With PBE0-D3(BJ), we obtain for gaseous Ru(vtms)(CO)4 (vtms: vinyltrimethylsilane) a dipole moment of 1.44 D, a HOMO energy of -6.61 eV, a calculated HOMO-LUMO gap of 5.15 eV, a zero-point energy of 496.6 kJ/mol, a standard entropy at 298 K of 605 J/(mol K) and a harmonic wavenumber of the strongest infrared band of 2117 cm-1. Calculations on antimony on the silicon site (Sb_Si) in zinc-blende GeSi (ordered model, charge +1, no free-carrier scattering, 1e20 defects/cm³, 300 K, relaxation-time approximation) with PBEsol (partly with r2SCAN force constants) + T-matrix and Boltzmann transport (remark: the same calculation in r2SCAN missed its lab check on dopants that give free carriers; the real, disordered material conducts heat much less well) yield a phonon frequency (below which 50% of the heat is carried) of 1.4 THz and a phonon mean free path (below which 50% of the heat is carried) of 550 nm.